otherwise clean Si(001)-2×1, with its top layer of Ge, reaction SiH2* → SiH* + H* (decomposition of an adsorbed fragment; the group's H moves to a surface Ge atom that is bonded to its site) bridging neighbouring atoms of two dimers in one row (Ge and Ge), 2.36 nm² cell; transition-state theory on RPBE//r²SCAN+rVV10 (remark: r2SCAN+rVV10 missed its lab check on barriers; the reference surface relaxed to a lower form); log10 of the rate constant of crossing the barrier in s⁻¹ (400 °C) 4.6; log10 of the rate constant of crossing the barrier in s⁻¹ (600 °C) 6.6; log10 of the rate constant of crossing the barrier in s⁻¹ (800 °C) 7.8; log10 of the rate constant of crossing the barrier in s⁻¹ (1000 °C) 8.7
polar o-Hf0.5Zr0.5O2 co-doped on the cation sublattice with Y (12.5%) and Ta (12.5%), no applied stress, random alloy modelled by one Hf12Zr12Y4Ta4O64 SQS, single-domain, axis convention: 1 the longest axis, 3 parallel to P on the fluorite-referenced branch; r2SCAN meta-GGA (remark: not checked against measurements); elastic constant C44 86 GPa; elastic constant C55 78 GPa; elastic constant C66 119 GPa
solution-phase reaction S(O)2(OH)(OOH) + SiH(SiH3)3 → H2SO4 + SiH(SiH3)2(OSiH3) (solvent: water), 1 molar in pure water, molecules treated as undissociated, explicit solvent omitted; DLPNO-CCSD(T)/CBS//B3LYP-D4 plus ωB97M-V/SMD solvation (remark: checked against only a few measurements); Gibbs energy of reaction at 25 °C -505.6 kJ/mol
amorphous Si3N4 with surface densities of 4.3 NH2 and 4.3 NH per nm², reaction N-H* + Ru(EtCp)2 → N-Ru(EtCp)* + EtCpH (Ru(EtCp)2 = bis(ethylcyclopentadienyl)ruthenium) at a full inhibitor layer of acetic acid (bound by AcOH + NH2* → C2H3O2* + NH3; 4.3 per nm²), 1.16 nm² of surface per supercell; optB88-vdW//r²SCAN+rVV10 (remark: not checked against measurements; its edge-sharing tetrahedra may be unusually reactive; one patch of a glass that a learned potential made; the slab has a lower form); reaction energy (from the separated reactants to the adsorbed products) 1.05 eV; reaction energy (from the separated reactants to the separated products) 1.93 eV
monoclinic Ga2O3, Hg incorporated on the Ga sublattice (HgGa), lowest-energy configuration for each charge state; HSE06 hybrid DFT (remark: not checked against measurements); transition level above valence band (0/-1) 1.62 eV; pressure coefficient of the transition level's height above the valence band (0/-1) 17 meV/GPa; pressure coefficient of the transition level's depth below the conduction band (0/-1) 30 meV/GPa
Si–N bond cleavage in Si(NH2)(OH)2-N(SiH3)2 (silicon nitride cluster model) via acid hydrolysis with aqueous H3O⁺, with 3 extra explicit water molecules and 1 M etchant, via an associative route; r²SCAN-D4/SMD//B3LYP-D4 (remark: this method missed its lab check; the change with temperature is unreliable; ωB97M-V's Si-N barriers are far below those from measured etch rates); log10 of the Eyring rate per bond in s⁻¹ (80 °C, 1 mol/L of etchant) 8.4; log10 of the Eyring rate per bond in s⁻¹ (160 °C, 1 mol/L of etchant) 7.1
MoP (space group P-6m2), free-standing (0001) nanofilm (thickness 1.75 nm), conduction along [1-100] at 300 K, ordered array of 5.5 nitrogen adatoms per nm² on the upper face of 11 atomic layers ending in molybdenum on both sides; r2SCAN meta-GGA (remark: not checked against measurements); ballistic conductance per width 10.0 G₀/nm; ballistic conductance per cross-sectional area 0.443 ×10¹⁵ S/m²; ratio to the bulk's ballistic conductance per area 0.747; ratio to the bulk's conductivity (at the same constant relaxation time) 0.405; ratio to the clean film's ballistic conductance (along the same crystal direction) 0.786
GaPd2Y (space group Pnma), r²SCAN geometry, cell setting with c < b < a; r²SCAN + SOC + Boltzmann transport with a constant mean free path (remark: the same calculation in r2SCAN missed its lab check); apparent carrier density from the size of the mean Hall coefficient at 295 K 2.02 ×10²² cm⁻³; Hall mobility at 295 K per nm of mean free path 1.83 cm²/(V s)
monoclinic HfO2 (space group P21/c), P incorporated on the Hf sublattice (PHf), charge 0, spin 1/2, about C1 symmetry, nucleus: O with 3 Hf at 2.09 to 2.16 Å, 2.65 Å from the atom with the most spin; HSE06 hybrid DFT (remark: this charge is never the stable one); isotropic ¹⁷O hyperfine coupling a -16.1 MHz; axial ¹⁷O hyperfine coupling b (A∥ = a + 2b) -6.52 MHz; quadrupole coupling eQVzz/h of ¹⁷O 0.86 MHz; field-gradient asymmetry η 0.20; net spin on the atom (in its Voronoi cell) 0.044 electrons; net s spin on the atom (in its PAW sphere) 0.002 electrons
a-In-Ga-O (cation ratio In:Ga = 1:2), Ga atom (bonded to 4 O at 1.85 to 1.88 Å), pristine, quenched model 2; LAK on r²SCAN geometries (remark: such values missed their lab check; a learned potential made the glass); quadrupole coupling C_Q of ⁷¹Ga 9.6 MHz
reaction Mo(CH2CHCH2)Cp(CO)2* → Mo(cyclo[CCHCHCHCH])(CH2CHCH2)(CO)2* + H* on Mo(110) precovered with 1.7 CH2CHCH2 per nm², slab area 1.75 × 10⁻¹⁴ cm² per cell; harmonic transition-state theory on optB88-vdW//rev-vdW-DF2 (remark: the same calculation in rev-vdW-DF2 missed its lab check on clean surfaces' barriers; an adsorbed state may be short-lived; may be too fast, as any rise to the separated fragments isn't counted); log10 of the forward rate constant in s⁻¹ (200 °C) 1.4; log10 of the forward rate constant in s⁻¹ (300 °C) 3.3; log10 of the forward rate constant in s⁻¹ (400 °C) 4.7
the first transition state in the aqueous cleavage of the Si-O bond of Si(OH)3-OSi(OH)3 (a cluster model of SiO2) by OH⁻ with N(CH3)4⁺, 3 further explicit waters, etchant at 1 mol/L, its parts already together, associative path; at this point: Si-O forms and 2 H transfers; ωB97M-V/SMD//B3LYP-D4; Si-O Wiberg bond order (bond to the leaving group) 0.67; intrinsic atomic orbital charge on the central Si 1.87 e; intrinsic atomic orbital charge on the leaving O -1.02 e; Si-O Wiberg bond order (forming bond) 0.41
Si(100)-(2×1):H with one H bonded to each Si of every dimer, band of the Si-H stretch of SiH bonded to three Si (one mode per cell) at the reacting site before the step Si-H* + BCl3 → Si-BCl2* + HCl, computational cell 1.2 nm² in area; rev-vdW-DF2; harmonic wavenumber 2081 cm-1
polar o-phase (Pca21) Hf0.5Zr0.5O2 (101) film with 8 layers of metal ions and vacuum on both sides, polar axis along c, alternating Hf and Zr planes, 4 H2O adsorbed per 37 Å² surface cell on each side; one-shot HSE06 on r²SCAN+rVV10 orbitals and geometries (remark: not checked against measurements; it may have no barrier to the lower form; some molecules are loosely bound and turn easily; sensitive to the arrangement of H; only metastable); change in ionisation energy from the bare film (from the bulk band edge, mean of both faces) -1.13 eV
(2×2)-O/Ru(0001) (0.25 ML, hcp hollow), In atom (bonded to 3 Ru of the surface) of reacted InCl3 (split into In (on Ru) and 3 × Cl (on Ru)), areal coverage of 0.99 per square nanometer; r²SCAN ΔSCF on r²SCAN+rVV10 geometries (remark: not checked against measurements; other products may be lower); core-level In 3d5/2 binding-energy shift (relative to In bonded to 3 Cl in gaseous InCl3, after adding the adsorbate-free surface's work function) -4.14 eV; initial-state part of the In 3d5/2 shift (relative to In bonded to 3 Cl in gaseous InCl3, after adding the adsorbate-free surface's work function) -1.39 eV; final-state (screening) part of the In 3d5/2 shift (relative to In bonded to 3 Cl in gaseous InCl3, after adding the adsorbate-free surface's work function) -2.75 eV
As dangling bond (back-bonded to two Ga) near the Al2O3/As-terminated GaAs(001) interface, 0.7 Å into the GaAs from interface 1, the upper As-terminated (001) face of GaAs against Al2O3, total charge 0, reaction: As• + H2 → As-H + H; r²SCAN + transition-state theory with a kT/h prefactor (remark: one path at one site in one model; a route with other bond changes is lower; the released atom ends up bonded, not free; not checked against measurements); log10 of the zero-point-corrected forward rate per second (at 125 °C) 8.6; log10 of the zero-point-corrected forward rate per second (at 400 °C) 10.6